Computed values

* reaction Ru(CH2CHCHCH2)(PhEt)* → Ru(CH2CHCHCH)(PhEt)* + H* on Ru(10-15) precovered with 11.8 H per nm², 1.69 nm² cell, PhEt: ethylbenzene: rev-vdW-DF2 (remark: this method missed its lab check on clean surfaces' barriers; an adsorbate's ring lies on the surface, and has nearly left its metal; the barrier may be too low, as DFT didn't follow the whole path) forward barrier E_a,fwd, referenced to the adsorbed reactant 0.66 eV